DFT results

* gaseous CH2F2, 10 Pa in 100 Pa of N2: unimolecular rate theory on CCSD(T)//PBE0-D3(BJ) (remark: the same calculation in ωB97M-V missed its lab check on main-group rates) log10 of the total rate of unimolecular breakdown in one step, in s⁻¹, at 100 °C -33.1, log10 of the total rate of unimolecular breakdown in one step, in s⁻¹, at 200 °C -23.4, log10 of the total rate of unimolecular breakdown in one step, in s⁻¹, at 300 °C -17.2, log10 of the total rate of unimolecular breakdown in one step, in s⁻¹, at 400 °C -12.8
* gaseous Al(C2H5)Br2, p = 10 Pa, p(N₂) = 100 Pa: unimolecular rate theory on PBE0-D3(BJ) (remark: the same calculation in ωB97M-V missed its lab check on main-group rates) log10 of the total rate of unimolecular breakdown in one step, in s⁻¹, at 100 °C -8.4, log10 of the total rate of unimolecular breakdown in one step, in s⁻¹, at 200 °C -4.0, log10 of the total rate of unimolecular breakdown in one step, in s⁻¹, at 300 °C -1.0, log10 of the total rate of unimolecular breakdown in one step, in s⁻¹, at 400 °C 1.0, temperature where the summed rate of all one-step unimolecular decomposition channels equals 0.01 s⁻¹ 265 °C
* gaseous Ta(N(CH3)2)5, 10 Pa in 100 Pa of N2: unimolecular rate theory on PBE0-D3(BJ) (remark: the same calculation in ωB97M-V missed its lab check on main-group rates) log10 of the total rate of unimolecular breakdown in one step, in s⁻¹, at 100 °C -4.1, log10 of the total rate of unimolecular breakdown in one step, in s⁻¹, at 200 °C -0.3, log10 of the total rate of unimolecular breakdown in one step, in s⁻¹, at 300 °C 2.2, log10 of the total rate of unimolecular breakdown in one step, in s⁻¹, at 400 °C 3.9, temperature where the summed rate of all one-step unimolecular decomposition channels equals 0.01 s⁻¹ 150 °C
* gaseous Al(C2H5)2Cl, 10 Pa in 100 Pa of N2: unimolecular rate theory on PBE0-D3(BJ) (remark: the same calculation in ωB97M-V missed its lab check on main-group rates) log10 of the total rate of unimolecular breakdown in one step, in s⁻¹, at 100 °C -6.2, log10 of the total rate of unimolecular breakdown in one step, in s⁻¹, at 200 °C -2.2, log10 of the total rate of unimolecular breakdown in one step, in s⁻¹, at 300 °C 0.5, log10 of the total rate of unimolecular breakdown in one step, in s⁻¹, at 400 °C 2.4, temperature where the summed rate of all one-step unimolecular decomposition channels equals 0.01 s⁻¹ 205 °C
* gaseous Al(CH3CH(CH2)CH3)2(CH3O), p = 10 Pa, p(N₂) = 100 Pa: unimolecular rate theory on ωB97M(2)//PBE0-D3(BJ) (remark: the same calculation in ωB97M-V missed its lab check on main-group rates) log10 of the total rate of unimolecular breakdown in one step, in s⁻¹, at 100 °C -10.9, log10 of the total rate of unimolecular breakdown in one step, in s⁻¹, at 200 °C -5.8, log10 of the total rate of unimolecular breakdown in one step, in s⁻¹, at 300 °C -2.5, log10 of the total rate of unimolecular breakdown in one step, in s⁻¹, at 400 °C -0.1, temperature where the summed rate of all one-step unimolecular decomposition channels equals 0.01 s⁻¹ 320 °C
* gaseous Ni(dmap)2, 10 Pa in 100 Pa of N2, dmap: 1-dimethylamino-2-propoxide: unimolecular rate theory on ωB97M(2)//PBE0-D3(BJ) (remark: the same calculation in ωB97M-V missed its lab check on main-group rates; faster routes may be missing; the fastest channel needs a change of spin, so may be far slower; a ground state's spin is unsure) log10 of the total rate of unimolecular breakdown in one step, in s⁻¹, at 100 °C -17.2, log10 of the total rate of unimolecular breakdown in one step, in s⁻¹, at 200 °C -8.7, log10 of the total rate of unimolecular breakdown in one step, in s⁻¹, at 300 °C -3.2, log10 of the total rate of unimolecular breakdown in one step, in s⁻¹, at 400 °C 0.1, temperature where the summed rate of all one-step unimolecular decomposition channels equals 0.01 s⁻¹ 330 °C
* gaseous Hf(CH3O)(MeCp)2(CH3), p = 10 Pa, p(N₂) = 100 Pa: unimolecular rate theory on PBE0-D3(BJ) (remark: the same calculation in ωB97M-V missed its lab check on main-group rates) log10 of the total rate of unimolecular breakdown in one step, in s⁻¹, at 100 °C -9.0, log10 of the total rate of unimolecular breakdown in one step, in s⁻¹, at 200 °C -4.5, log10 of the total rate of unimolecular breakdown in one step, in s⁻¹, at 300 °C -1.6, log10 of the total rate of unimolecular breakdown in one step, in s⁻¹, at 400 °C 0.5, temperature where the summed rate of all one-step unimolecular decomposition channels equals 0.01 s⁻¹ 285 °C
* gaseous Al(CH3CH(CH2)CH3)F2, p = 10 Pa, p(N₂) = 100 Pa: unimolecular rate theory on r2SCAN-D4//PBE0-D3(BJ) (remark: the same calculation in ωB97M-V missed its lab check on main-group rates; faster routes may be missing) log10 of the total rate of unimolecular breakdown in one step, in s⁻¹, at 100 °C -5.4, log10 of the total rate of unimolecular breakdown in one step, in s⁻¹, at 200 °C -1.4, log10 of the total rate of unimolecular breakdown in one step, in s⁻¹, at 300 °C 1.2, log10 of the total rate of unimolecular breakdown in one step, in s⁻¹, at 400 °C 3.1, temperature where the summed rate of all one-step unimolecular decomposition channels equals 0.01 s⁻¹ 180 °C
* gaseous AlH(N(CH3)2)2, p = 10 Pa, p(N₂) = 100 Pa: unimolecular rate theory on CCSD(T)//PBE0-D3(BJ) (remark: the same calculation in ωB97M-V missed its lab check on main-group rates) log10 of the total rate of unimolecular breakdown in one step, in s⁻¹, at 100 °C -12.4, log10 of the total rate of unimolecular breakdown in one step, in s⁻¹, at 200 °C -7.0, log10 of the total rate of unimolecular breakdown in one step, in s⁻¹, at 300 °C -3.4, log10 of the total rate of unimolecular breakdown in one step, in s⁻¹, at 400 °C -0.9, temperature where the summed rate of all one-step unimolecular decomposition channels equals 0.01 s⁻¹ 350 °C
* gaseous CH2CCHC(CH2)OH, 10 Pa in 100 Pa of N2: unimolecular rate theory on ωB97M(2)//PBE0-D3(BJ) (remark: the same calculation in ωB97M-V missed its lab check on main-group rates; faster routes may be missing) log10 of the total rate of unimolecular breakdown in one step, in s⁻¹, at 100 °C -28.6, log10 of the total rate of unimolecular breakdown in one step, in s⁻¹, at 200 °C -19.7, log10 of the total rate of unimolecular breakdown in one step, in s⁻¹, at 300 °C -13.9, log10 of the total rate of unimolecular breakdown in one step, in s⁻¹, at 400 °C -9.6, temperature where the summed rate of all one-step unimolecular decomposition channels equals 0.01 s⁻¹ 670 °C
* gaseous cyclo[C(CH3)CH2CH2CH2CH2CH], p = 10 Pa, p(N₂) = 100 Pa: unimolecular rate theory on ωB97M-V//PBE0-D3(BJ) (remark: this method missed its lab check on main-group rates; faster routes may be missing) log10 of the total rate of unimolecular breakdown in one step, in s⁻¹, at 100 °C -24.4, log10 of the total rate of unimolecular breakdown in one step, in s⁻¹, at 200 °C -16.5, log10 of the total rate of unimolecular breakdown in one step, in s⁻¹, at 300 °C -11.3, log10 of the total rate of unimolecular breakdown in one step, in s⁻¹, at 400 °C -7.6, temperature where the summed rate of all one-step unimolecular decomposition channels equals 0.01 s⁻¹ 635 °C
* gaseous cyclo[CH2CH2CH2CHCH], p = 10 Pa, p(N₂) = 100 Pa: unimolecular rate theory on ωB97M-V//PBE0-D3(BJ) (remark: this method missed its lab check on main-group rates; faster routes may be missing) log10 of the total rate of unimolecular breakdown in one step, in s⁻¹, at 100 °C -21.9, log10 of the total rate of unimolecular breakdown in one step, in s⁻¹, at 200 °C -14.6, log10 of the total rate of unimolecular breakdown in one step, in s⁻¹, at 300 °C -9.8, log10 of the total rate of unimolecular breakdown in one step, in s⁻¹, at 400 °C -6.4, temperature where the summed rate of all one-step unimolecular decomposition channels equals 0.01 s⁻¹ 600 °C
* gaseous SiCl3OCH(CH3)2, p = 10 Pa, p(N₂) = 100 Pa: unimolecular rate theory on ωB97M(2)//PBE0-D3(BJ) (remark: the same calculation in ωB97M-V missed its lab check on main-group rates) log10 of the total rate of unimolecular breakdown in one step, in s⁻¹, at 100 °C -17.9, log10 of the total rate of unimolecular breakdown in one step, in s⁻¹, at 200 °C -11.2, log10 of the total rate of unimolecular breakdown in one step, in s⁻¹, at 300 °C -6.8, log10 of the total rate of unimolecular breakdown in one step, in s⁻¹, at 400 °C -3.7, temperature where the summed rate of all one-step unimolecular decomposition channels equals 0.01 s⁻¹ 470 °C
* gaseous Al(N(CH3)2)Br2, 10 Pa in 100 Pa of N2: unimolecular rate theory on ωB97M-V//PBE0-D3(BJ) (remark: this method missed its lab check on main-group rates) log10 of the total rate of unimolecular breakdown in one step, in s⁻¹, at 100 °C -9.9, log10 of the total rate of unimolecular breakdown in one step, in s⁻¹, at 200 °C -5.0, log10 of the total rate of unimolecular breakdown in one step, in s⁻¹, at 300 °C -1.8, log10 of the total rate of unimolecular breakdown in one step, in s⁻¹, at 400 °C 0.5, temperature where the summed rate of all one-step unimolecular decomposition channels equals 0.01 s⁻¹ 290 °C
* gaseous Al(C2H5)F2, p = 10 Pa, p(N₂) = 100 Pa: unimolecular rate theory on PBE0-D3(BJ) (remark: the same calculation in ωB97M-V missed its lab check on main-group rates) log10 of the total rate of unimolecular breakdown in one step, in s⁻¹, at 100 °C -10.4, log10 of the total rate of unimolecular breakdown in one step, in s⁻¹, at 200 °C -5.6, log10 of the total rate of unimolecular breakdown in one step, in s⁻¹, at 300 °C -2.4, log10 of the total rate of unimolecular breakdown in one step, in s⁻¹, at 400 °C -0.1, temperature where the summed rate of all one-step unimolecular decomposition channels equals 0.01 s⁻¹ 315 °C
* gaseous Al(CH3CH(CH2)CH3)Cl2, p = 10 Pa, p(N₂) = 100 Pa: unimolecular rate theory on ωB97M(2)//PBE0-D3(BJ) (remark: the same calculation in ωB97M-V missed its lab check on main-group rates) log10 of the total rate of unimolecular breakdown in one step, in s⁻¹, at 100 °C -5.5, log10 of the total rate of unimolecular breakdown in one step, in s⁻¹, at 200 °C -1.7, log10 of the total rate of unimolecular breakdown in one step, in s⁻¹, at 300 °C 0.8, log10 of the total rate of unimolecular breakdown in one step, in s⁻¹, at 400 °C 2.6, temperature where the summed rate of all one-step unimolecular decomposition channels equals 0.01 s⁻¹ 190 °C
* gaseous AlHCl2, 10 Pa in 100 Pa of N2: unimolecular rate theory on PBE0-D3(BJ) (remark: the same calculation in ωB97M-V missed its lab check on main-group rates) log10 of the total rate of unimolecular breakdown in one step, in s⁻¹, at 100 °C -25.6, log10 of the total rate of unimolecular breakdown in one step, in s⁻¹, at 200 °C -17.8, log10 of the total rate of unimolecular breakdown in one step, in s⁻¹, at 300 °C -12.7, log10 of the total rate of unimolecular breakdown in one step, in s⁻¹, at 400 °C -9.2, temperature where the summed rate of all one-step unimolecular decomposition channels equals 0.01 s⁻¹ 795 °C
* gaseous Al(CH3CH(CH2)CH3)2(MeCp), p = 10 Pa, p(N₂) = 100 Pa: unimolecular rate theory on PBE0-D3(BJ) (remark: the same calculation in ωB97M-V missed its lab check on main-group rates) log10 of the total rate of unimolecular breakdown in one step, in s⁻¹, at 100 °C -6.0, log10 of the total rate of unimolecular breakdown in one step, in s⁻¹, at 200 °C -2.0, log10 of the total rate of unimolecular breakdown in one step, in s⁻¹, at 300 °C 0.7, log10 of the total rate of unimolecular breakdown in one step, in s⁻¹, at 400 °C 2.5, temperature where the summed rate of all one-step unimolecular decomposition channels equals 0.01 s⁻¹ 200 °C
* gaseous BH2Br, p = 10 Pa, p(N₂) = 100 Pa: unimolecular rate theory on PBE0-D3(BJ) (remark: the same calculation in ωB97M-V missed its lab check on main-group rates) log10 of the total rate of unimolecular breakdown in one step, in s⁻¹, at 100 °C -40.1, log10 of the total rate of unimolecular breakdown in one step, in s⁻¹, at 200 °C -29.3, log10 of the total rate of unimolecular breakdown in one step, in s⁻¹, at 300 °C -22.2, log10 of the total rate of unimolecular breakdown in one step, in s⁻¹, at 400 °C -17.3
* gaseous Al(CH3CH(CH2)CH3)2(N(CH3)2), p = 10 Pa, p(N₂) = 100 Pa: unimolecular rate theory on ωB97M-V//PBE0-D3(BJ) (remark: this method missed its lab check on main-group rates) log10 of the total rate of unimolecular breakdown in one step, in s⁻¹, at 100 °C -6.1, log10 of the total rate of unimolecular breakdown in one step, in s⁻¹, at 200 °C -2.0, log10 of the total rate of unimolecular breakdown in one step, in s⁻¹, at 300 °C 0.7, log10 of the total rate of unimolecular breakdown in one step, in s⁻¹, at 400 °C 2.6, temperature where the summed rate of all one-step unimolecular decomposition channels equals 0.01 s⁻¹ 200 °C
* gaseous HCHO, p = 10 Pa, p(N₂) = 100 Pa: unimolecular rate theory on ωB97M(2)//PBE0-D3(BJ) (remark: the same calculation in ωB97M-V missed its lab check on main-group rates) log10 of the total rate of unimolecular breakdown in one step, in s⁻¹, at 100 °C -38.5, log10 of the total rate of unimolecular breakdown in one step, in s⁻¹, at 200 °C -28.1, log10 of the total rate of unimolecular breakdown in one step, in s⁻¹, at 300 °C -21.3, log10 of the total rate of unimolecular breakdown in one step, in s⁻¹, at 400 °C -16.5
* gaseous Zn(C2H5)F, p = 10 Pa, p(N₂) = 100 Pa: unimolecular rate theory on ωB97M-V//PBE0-D3(BJ) (remark: this method missed its lab check on main-group rates) log10 of the total rate of unimolecular breakdown in one step, in s⁻¹, at 100 °C -19.6, log10 of the total rate of unimolecular breakdown in one step, in s⁻¹, at 200 °C -12.7, log10 of the total rate of unimolecular breakdown in one step, in s⁻¹, at 300 °C -8.1, log10 of the total rate of unimolecular breakdown in one step, in s⁻¹, at 400 °C -4.8, temperature where the summed rate of all one-step unimolecular decomposition channels equals 0.01 s⁻¹ 515 °C
* gaseous BH2F, p = 10 Pa, p(N₂) = 100 Pa: unimolecular rate theory on r2SCAN-D4//PBE0-D3(BJ) (remark: the same calculation in ωB97M-V missed its lab check on main-group rates) log10 of the total rate of unimolecular breakdown in one step, in s⁻¹, at 100 °C -42.0, log10 of the total rate of unimolecular breakdown in one step, in s⁻¹, at 200 °C -30.8, log10 of the total rate of unimolecular breakdown in one step, in s⁻¹, at 300 °C -23.4, log10 of the total rate of unimolecular breakdown in one step, in s⁻¹, at 400 °C -18.3
* gaseous BH2OH, 10 Pa in 100 Pa of N2: unimolecular rate theory on r2SCAN-D4//PBE0-D3(BJ) (remark: the same calculation in ωB97M-V missed its lab check on main-group rates) log10 of the total rate of unimolecular breakdown in one step, in s⁻¹, at 100 °C -18.7, log10 of the total rate of unimolecular breakdown in one step, in s⁻¹, at 200 °C -12.3, log10 of the total rate of unimolecular breakdown in one step, in s⁻¹, at 300 °C -8.2, log10 of the total rate of unimolecular breakdown in one step, in s⁻¹, at 400 °C -5.3, temperature where the summed rate of all one-step unimolecular decomposition channels equals 0.01 s⁻¹ 575 °C